First-principles data

## YRh5 on c-BN(001)
r2SCAN meta-GGA results
interface energy: 2.83 J/m²

## RuO₂ contact on GaAs(100)
r²SCAN with HSE06 band edges results
remark: this method failed a lab check: a barrier's change between two contacts on one III–V crystal; this method failed a lab check: a barrier's change between two nitrides or other such compounds on Si or Ge
electron barrier: 1.29 eV
hole barrier: -0.06 eV
observed: RuO2 on GaAs: Schottky barrier for electrons = 0.7 eV (n-type)

## MAX-phase Ti₂AlN(0001) on a hexagonal SrAg₅(0001) substrate
r²SCAN+rVV10 results
work of separation: 3.23 J/m²
shortest distance across: 2.84 Å
contact potential: 0.79 eV

## orthorhombic PtSi(101) on an orthorhombic Sn₂S₃(101) substrate
r²SCAN+rVV10 results
shortest distance across: 2.52 Å
interface dipole: 0.65 eV

## La(001) deposited on Mo₂C(101) (ζ-Fe2N type)
r²SCAN+rVV10 results
spacing: 2.01 Å

## monolayer GeSe on Sn(100)
r²SCAN+rVV10 results
unrelaxed work of separation: 0.535 J/m²
spacing: 3.211 Å
work function of the contact: 4.155 eV
change of vacuum level on adding the sheet: 0.147 eV

## VSn₂ contact on CdTe(001)
r²SCAN with HSE06 band edges results
remark: this method failed its lab check
electron barrier: 0.34 eV
hole barrier: 0.91 eV

## I4/mcm AgAuF4(100) on Cmcm Ta3N5(110)
r²SCAN+rVV10 with HSE06 band edges results
valence offset (film less substrate): -0.63 eV
conduction offset (film less substrate): -0.57 eV

## orthorhombic As₂O₅(100)/cubic Si(100) heterostructure
r²SCAN+rVV10 with HSE06 band edges results
valence offset (film less substrate): -3.24 eV
conduction offset (film less substrate): -0.56 eV

## IrTa/HfO₂ interface
r²SCAN with HSE06 band edges results
remark: a learned potential made the glass; doubtful
hole barrier: 3.894 eV

## largely disordered LaTl/Al₂O₃ interface
r2SCAN meta-GGA results
remark: a learned potential made the glass
work function of the parted electrode: 2.691 eV
unrelaxed work of separation: 2.553 J/m²

## F-43m CuCl(110) on F-43m ZnS(110)
HSE06 hybrid DFT results
remark: not checked against measurements
valence offset (film less substrate): 1.04 eV
conduction offset (film less substrate): -0.01 eV